Simulation summary

cubic Co2Mn in Fd-3m, #227
functional: MS0
density of states within about 0.2 eV of the Fermi level: 0.855 states/eV per atom
spin polarisation near the Fermi level: -64.59 %
largest spin moment on one atom: 3.745 μB

trigonal IrRuMoO6 in P3m1, #156, biaxially strained by +1% in the (0001) plane
functional: PBEsol+U
density of states within about 0.2 eV of the Fermi level: 0.252 states/eV per atom
spin polarisation near the Fermi level: 3.14 %
largest spin moment on one atom: 1.886 μB

tetragonal Ni2WTi3 in P4/mmm, #123
functional: vdW-DF-cx
density of states within about 0.2 eV of the Fermi level: 1.176 states/eV per atom

rhombohedral CrMo2VO6 in R3, #146, P = 2 GPa
functional: DFT-PBEsol
density of states within about 0.2 eV of the Fermi level: 0.447 states/eV per atom

tetragonal Pd2Zr in I4/mmm, #139, cell parameters taken from TiPd2
functional: r2SCAN+D3(BJ)-ATM
density of states within about 0.2 eV of the Fermi level: 0.541 states/eV per atom

tetragonal Ir2BaSb2 in I4/mmm, #139
functional: TM
density of states within about 0.2 eV of the Fermi level: 0.540 states/eV per atom

tetragonal Pb3Si5 in I-42m, #121
functional: DFT-PBEsol
density of states within about 0.2 eV of the Fermi level: 0.044 states/eV per atom
shear modulus (Hill average): 33.11 GPa
Young's modulus (Hill average): 82.97 GPa
elastic constant C11: 87.39 GPa
elastic constant C12: 39.87 GPa
elastic constant C13: 40.62 GPa

MnP-type tungsten monophosphide in Pnma, #62
functional: GAM
density of states within about 0.2 eV of the Fermi level: 0.457 states/eV per atom